DFT results

Compound  System  Functional  Remark  Result
the second intermediate in the aqueous cleavage of the B-O bond of BF2-OSi(OH)3 (a cluster model of borosilicate glass) by H3PO4  3 further explicit waters, etchant at 1 mol/L, associative path; at this point: adduct  B3LYP-D4/C-PCM  -  interatomic distance r(B-O) for the bond to the departing group 1.537 Å
first intermediate in the aqueous cleavage of the B-O bond of B(OH)F-OSi(OH)3 (a cluster model of borosilicate glass) by acid hydrolysis with H3O⁺  3 further explicit waters, etchant at 1 mol/L, associative path; at this point: adduct  B3LYP-D4/C-PCM  -  interatomic distance r(B-O) for the bond to the departing group 1.415 Å
gaseous B(OH)3  -  PBE0-D3(BJ)  -  B-O bond length (central atom to ligand) 1.366 Å; intrinsic atomic orbital (IAO) charge of the central B atom 0.74 e; q_Bader(B), central atom 2.39 e
second transition state in the aqueous cleavage of the B-O bond of B(OH)2-OSi(OH)3 (a cluster model of borosilicate glass) by acid hydrolysis with H3O⁺  no further explicit waters, etchant at 1 mol/L, associative path; at this point: B-O breaks  B3LYP-D4/C-PCM  -  interatomic distance r(B-O) for the bond to the departing group 1.797 Å; absolute value of the imaginary frequency 104 cm^-1
the second transition state in the aqueous cleavage of the B-O bond of B(OH)2-OPO(OH)2 (a cluster model of borophosphosilicate glass) by water (helped by H3PO4)  3 further explicit waters, etchant at 1 mol/L, associative path; at this point: H transfer  B3LYP-D4/C-PCM  -  interatomic distance r(B-O) for the bond to the departing group 1.492 Å; absolute value of the imaginary frequency 386 cm^-1
first intermediate in the aqueous cleavage of the B-O bond of B(OH)2-OSi(OH)3 (a cluster model of borosilicate glass) by water (helped by ethylenediamine)  3 further explicit waters, etchant at 1 mol/L, associative path; at this point: adduct  B3LYP-D4/C-PCM  -  interatomic distance r(B-O) for the bond to the departing group 1.429 Å
intermediate in the aqueous cleavage of the B-O bond of [B(OH)F2-OSiH3]⁻ (a cluster model of borosilicate glass) by OH⁻  3 further explicit waters, etchant at 1 mol/L, dissociative path; at this point: with the bond broken and nothing in its place  B3LYP-D4/C-PCM  continuum solvation is poor at so high a charge  interatomic distance r(B-O) for the bond to the departing group 5.242 Å
first transition state in the aqueous cleavage of the B-O bond of B(OH)2-OPO(OH)2 (a cluster model of borophosphosilicate glass) by OH⁻  3 further explicit waters, etchant at 1 mol/L, associative path; at this point: B-O forms  B3LYP-D4/C-PCM  -  interatomic distance r(B-O) for the bond to the departing group 1.435 Å; absolute value of the imaginary frequency 220 cm^-1; length of the partially formed B-O bond 1.983 Å; angle of the bond being formed to the leaving-group bond 99 degrees
first transition state in the aqueous cleavage of the B-O bond of B(OH)2-OSi(OH)3 (a cluster model of borosilicate glass) by water (helped by H3PO4)  3 further explicit waters, etchant at 1 mol/L, associative path; at this point: B-O forms  B3LYP-D4/C-PCM  -  interatomic distance r(B-O) for the bond to the departing group 1.406 Å; absolute value of the imaginary frequency 195 cm^-1; length of the partially formed B-O bond 2.071 Å; angle of the bond being formed to the leaving-group bond 100 degrees
gaseous BO2⁺  triplet, cation of: boron dioxide  ωB97X-D3(BJ)  -  B–O distance (center to ligand) 1.297 Å; O–B–O valence angle 180 degrees
the first transition state in the aqueous cleavage of the B-O bond of B(OH)F-OSi(OH)3 (a cluster model of borosilicate glass) by H3PO4  3 further explicit waters, etchant at 1 mol/L, associative path; at this point: B-O forms and 2 H transfers  B3LYP-D4/C-PCM  -  interatomic distance r(B-O) for the bond to the departing group 1.382 Å; absolute value of the imaginary frequency 105 cm^-1; length of the partially formed B-O bond 2.104 Å; angle of the bond being formed to the leaving-group bond 98 degrees
intermediate minimum on the reaction profile for B–O scission by the F⁻ anion in the water-solvated B2O3 model cluster B(OH)2-OB(OH)2  3 further explicit waters, etchant at 1 mol/L, associative path; at this point: adduct  B3LYP-D4/C-PCM  -  interatomic distance r(B-O) for the bond to the departing group 1.479 Å; B–F bond distance (new bond) 1.444 Å; angle of the new bond relative to the bond to the leaving group 106 degrees
the intermediate in the aqueous cleavage of the B-O bond of [BF(OH)2-OH]⁻ by HF  3 further explicit waters, etchant at 1 mol/L, dissociative path; at this point: with the bond broken and nothing in its place  B3LYP-D4/C-PCM  -  interatomic distance r(B-O) for the bond to the departing group 5.660 Å
the second intermediate in the aqueous cleavage of the B-O bond of B(OH)2-OSi(OH)3 (a cluster model of borosilicate glass) by water (helped by acetic acid)  3 further explicit waters, etchant at 1 mol/L, associative path; at this point: adduct  B3LYP-D4/C-PCM  -  interatomic distance r(B-O) for the bond to the departing group 1.735 Å
TS2 for B–O cleavage in B(OH)2-OB(OH)2 (B2O3 cluster model) by F⁻ in water  3 further explicit waters, etchant at 1 mol/L, associative path; at this point: B-O breaks  B3LYP-D4/C-PCM  -  interatomic distance r(B-O) for the bond to the departing group 2.434 Å; absolute value of the imaginary frequency 85 cm^-1
intermediate in the aqueous cleavage of the B-O bond of B(OH)2-OPO(OH)2 (a cluster model of borophosphosilicate glass) by HF with H3O⁺  3 further explicit waters, etchant at 1 mol/L, its parts already together, associative path; at this point: adduct  B3LYP-D4/C-PCM  -  interatomic distance r(B-O) for the bond to the departing group 1.507 Å; B–F bond distance (new bond) 1.414 Å; angle of the new bond relative to the bond to the leaving group 106 degrees
the second transition state in the aqueous cleavage of the B-O bond of B(OH)2-OB(OH)2 (a cluster model of B2O3) by water  3 further explicit waters, in pure water, associative path; at this point: H transfer  B3LYP-D4/C-PCM  -  interatomic distance r(B-O) for the bond to the departing group 1.479 Å; absolute value of the imaginary frequency 577 cm^-1
intermediate in the aqueous cleavage of the B-O bond of [B(OH)F2-OSiH3]⁻ (a cluster model of borosilicate glass) by HF2⁻  3 further explicit waters, etchant at 1 mol/L, dissociative path; at this point: with the bond broken and nothing in its place  B3LYP-D4/C-PCM  continuum solvation is poor at so high a charge  interatomic distance r(B-O) for the bond to the departing group 4.285 Å